Computed values

Ca₅LaAu₆ intermetallic [Cmmm, #65]
functional: r2SCAN
CIE L*: 79
CIE 1976 a* coordinate: 9
CIELAB b*: 32
chroma in the CIE L*a*b* colour space: 33

Ca₂IrAgC (calcium iridium silver carbide) [P4/mmm, #123]
functional: r2SCAN
CIE L*: 69
CIE 1976 a* coordinate: -1
CIELAB b*: -2
chroma in the CIE L*a*b* colour space: 2

Ti6CBi [R-3m]
functional: r2SCAN
CIE L*: 81
CIE 1976 a* coordinate: -2
CIELAB b*: 7
chroma in the CIE L*a*b* colour space: 7

MoRhP (molybdenum rhodium phosphide) [Pnma, #62]
functional: r2SCAN
CIE L*: 79
CIE 1976 a* coordinate: -1
CIELAB b*: 5
chroma in the CIE L*a*b* colour space: 5